With r2SCAN, we obtain for a free-standing [110] nanowire (d = 0.63 nm) of Al3 Ru2 [I4/mmm] (10 atoms per repeat, as Al6Ru4) (remark: magnetic here, unlike the bulk, perhaps spuriously) a mean change in bond length after relaxation, relative to the as-cut structure of -2.4 % and a maximum internuclear distance across the wire of 5.7 Å.
With r2SCAN, we obtain for a free-standing 1.06 nm diameter [0001] nanowire of Ni2Al3 [P-3m1] (32 atoms per repeat, as Al19Ni13) a mean change in bond length after relaxation, relative to the as-cut structure of -1.1 % and a maximum internuclear distance across the wire of 9.0 Å.
With r2SCAN, we obtain for a free-standing [001] nanowire (d = 1.27 nm) of Al1 Ti1 [P4/mmm] (indices of the four-atom cell, 32 atoms per repeat, as Al16Ti16) (remark: magnetic here, unlike the bulk, perhaps spuriously) a mean change in bond length after relaxation, relative to the as-cut structure of -1.2 % and a maximum internuclear distance across the wire of 11.3 Å.
Calculations on a free-standing [100] nanowire (d = 1.52 nm) of Al1 Sc1 [Pm-3m] (32 atoms per repeat, as Al16Sc16) with r2SCAN (remark: magnetic here, unlike the bulk, perhaps spuriously) yield a mean change in bond length after relaxation, relative to the as-cut structure of -0.3 % and a maximum internuclear distance across the wire of 13.6 Å.